DFT results

Sc3AsSe2 [Immm] | DFT-r2SCAN | λ_L (clean limit): 49 nm | ξ_clean (r²SCAN, incl. spin-orbit coupling correction, if any): 3604 nm | λ⟨ω²⟩ (r2SCAN, with any SOC correction): 163 meV² | ω_log (r2SCAN, with any SOC correction): 18.9 meV